Computed values

- Ca4Nb4Sn3Ge (No. 38): HSE06 (remark: doubtful: it includes the strain energy of another functional's geometry) E_mix (ref. CaNbGe and CaNbSn, both I4/mmm) 4.790 meV/atom
- In3S4 (No. 2), Se substitutional on S (5-fold site), site fraction 1/20: r2SCAN+SOC average DOS within approximately ±0.4 eV of the Fermi level 0.184 states/eV per atom
- CoPt, (001) slab, about 7 Å thick, with palladium in place of the outermost platinum: HSE06 average DOS within approximately ±0.2 eV of the Fermi level 0.261 states/eV per atom, spin polarisation of the electronic states near the Fermi level -1.60 %, largest local spin magnetic moment μ_spin 2.111 μ_B
- defect chalcopyrite HgAl2S4, Ge substitutional on Al (site 2 of 2), site fraction 1/16: AM05 (remark: doubtful: it includes the strain energy of another functional's geometry) energy of substitution 2.8 eV
- ScAgGa (No. 157), Pt substitutional on Ag (next to 3 Ga and 6 Sc), site fraction 1/9: PBEsol average DOS within approximately ±0.4 eV of the Fermi level 0.445 states/eV per atom
- (11-20) CaCu2Al surface (No. 160), t_film = 8.3 Å: HSE06 average DOS within approximately ±0.2 eV of the Fermi level 0.502 states/eV per atom
- CsCrSe2 (R3m): r2SCANh magnetic moment 0.8 μB/atom
- CaIrFeGe2 (No. 119), Ba substitutional on Ca, site fraction 1/5: r2SCAN+rVV10 average DOS within approximately ±0.4 eV of the Fermi level 0.559 states/eV per atom, spin polarisation of the electronic states near the Fermi level -11.78 %, total magnetization of the cell 13.43 μ_B, largest local spin magnetic moment μ_spin 2.824 μ_B
- Ga3Al2P5 (No. 5), Sb substitutional on P (site 3 of 3), site fraction 1/15: PET-MAD-S 1.6 (machine-learned potential) energy of substitution 1.2 eV
- (11-20) CaHgSn surface (No. 186), t_film = 9.6 Å: r2SCAN+SOC (remark: doubtful: it includes the strain energy of another functional's geometry) surface formation energy 0.8 J/m^2
- (11-20) MgZn4S3Te2 surface (No. 160), t_film = 4.0 Å: PBEsol surface formation energy 0.2 J/m^2
- SbSeCl (P21/m), sheet, 3 layers: HSE06+D3(BJ) theoretical minimum direct band gap 1.741 eV, harmonic mean of the directional hole effective masses 1.188 m_0
- Pt9Zn2In (No. 123), neutral Pt monovacancy (site 2 of 4), 24-atom supercell: optPBE-vdW average DOS within approximately ±0.4 eV of the Fermi level 0.762 states/eV per atom
- In5GaSe3S3 (No. 8): rev-vdW-DF2 harmonic mean of the directional hole effective masses 0.239 m_0
- (110) Sn5SSe4 surface (No. 12), t_film = 7.9 Å: PBEsol conduction band minimum below the vacuum level 4.0 eV
- Sc12ZnIn3 (No. 123), Mg substitutional on In (site 2 of 2), site fraction 1/6: PET-OMat-S (machine-learned potential) energy of substitution 1.4 eV
- Ag2Nb3Se6Te (Amm2), (010) surface, 15.2 Å film: PBEsol surface formation energy 0.9 J/m^2
- (11-20) MoRuIrO6 surface (No. 156), t_film = 6.9 Å: HSE06 (remark: doubtful) magnetic moment 0.1 μB/atom
- Ba4PdP2 (I-42d), Co substituting for Pd, 1 in 4: LDA (remark: doubtful: it includes the strain energy of another functional's geometry) energy of substitution 3.3 eV
- TiCrC (No. 160): WC theoretical energy band gap 0.0 eV
- (10-10) MgAu2Ga surface (No. 194), t_film = 11.4 Å: r2SCAN mean nearest-neighbor separation 2.638 Å, distance between the top and bottom atomic planes of the slab 9.887 Å, shortest interatomic contact 2.534 Å
- (11-20) MgHgTe2 surface (No. 156), t_film = 4.6 Å: PBEsol conduction band minimum below the vacuum level 3.4 eV
- Cs2CuAuCl6 (No. 139), Se substitutional on Cl (next to 1 Au), site fraction 1/18: r2SCAN total magnetization of the cell 1 μ_B, largest local spin magnetic moment μ_spin 0.555 μ_B
- (010) Sc5SbSe4 surface (No. 71), t_film = 9.7 Å: BEEF-vdW (remark: doubtful: it includes the strain energy of another functional's geometry) surface formation energy 0.8 J/m^2
- CrAl3, (0001) slab, about 9 Å thick, with indium in place of the outermost aluminum: HSE06 theoretical energy band gap 0.0 eV
- HgZnSSe (No. 17): LDA (remark: doubtful: it includes the strain energy of another functional's geometry) formation energy -0.5 eV per atom
- Ta2Ti5WMo4 (No. 139): r2SCAN (remark: doubtful: the cell and its end members may not have kept one structure) E_mix (ref. TaW3Mo2 and TaTi3Mo2, both P4/mmm) 14.27 meV/atom
- (100) Mg2ScZn surface (No. 139), t_film = 4.5 Å: LDA (remark: doubtful: it includes the strain energy of another functional's geometry) surface formation energy 1.1 J/m^2
- HfZrRuCo (F-43m): LDA magnetic moment 0.2 μB/atom
- Sr4LiAg3Te4F4 (I-42m): r2SCAN electron effective mass 0.27 m_0
- PbSnSSe (No. 8), neutral Se monovacancy (site 2 of 2), pure-element reservoirs, 36-atom supercell: HSE06 (remark: doubtful: it includes the strain energy of another functional's geometry) E_f 2.3 eV
- Ti3TaC2 (P63/mmc), N substituting for C, 1 in 16: r2SCAN lattice parameter a 3.021 Å, cell parameter along the c axis 19.62 Å, average distance from the dopant site to its 6 nearest neighbors 2.117 Å, relative change in volume per atom -0.346 %